Simulation summary

According to r2SCAN, ordered Mn3Al0.5Ga0.5C (Fm-3m, No. 225) (spins alternating (111) planes) (remark: doubtful: it includes the strain energy of another functional's geometry) has an energy difference ΔE with respect to the ferromagnetically initialised state of 17.24 meV per Mn atom.
At the PBEsol level, ScTaO4 (P-4m2) shows a calculated lowest direct bandgap of 2.899 eV.
According to PET-OMAD-S (machine-learned potential), Ca3SnS (Pm-3m) (on the lattice of Ca3GeS) has an incompressibility of 47 GPa.
According to PBE, MoRu2Al intermetallic (Fm-3m, No. 225) (at 9 GPa) has a lowest optical phonon frequency at Γ (imaginary shown as negative) of 160.8 cm^-1.